* SnGeSi4 (P3m1, No. 156): PBE0-1/3 theoretical lowest direct bandgap 2.007 eV
* matlockite-type BaFCl (P4/nmm, No. 129), sheared by +2.4% between the [001] and [110] axes: vdW-DF-cx lowest ω_opt(Γ) (< 0 if imaginary) 81.39 cm-1
* Ra2ZrSnO6 (Fm-3m, No. 225): HSE lattice constant a 8.390 angstrom, mass density 8.524 g/cm³, average distance from each atom to its closest neighbor 2.266 angstrom, mean separation ⟨d⟩ between radium and its 12 closest neighbors 2.966 angstrom
* Ra3BaO4 (Cmmm, No. 65), lattice fixed to that of Ra3SrO4: HISS+SOC theoretical lowest direct bandgap 3.130 eV
* Zn3Ga3Te2SeI3 (P31m, No. 157): rVV10 c13 12.99 GPa, c33 29.80 GPa, c44 8.67 GPa, Poisson's ratio ν_H in the Hill approximation 0.279
* Cu8SnSi (P4/m): r²SCAN max. Γ phonon freq. (computed cell) 288.7 cm-1, ΔE_mix vs. I4/m Cu4Si and I4/m Cu4Sn 5.541 meV/atom
* SrCaNb2N2O4 (I4mm, No. 107): SevenNet-l3i5 (machine-learned potential) atomic volume 14.4 Å³/atom
* HfZrPt4Ni2 (I4/mmm): HSE theoretical energy band gap 0.00 eV
* CuCdZn5Se7 (R3m): r²SCAN atomic volume 23.1 Å³/atom
* Mg2PdPtH8 (C2/m): HSE12+SOC atomic volume 9.4 Å³/atom
* Si2SnGe (Cc, No. 9), uniaxially strained by -1% along [001]: SevenNet-0 (machine-learned potential) lowest ω_opt(Γ) (< 0 if imaginary) 75.82 cm-1
* Ba2AlTaO6 (Fm-3m), at 4 GPa: mTASK theoretical lowest direct bandgap 4.879 eV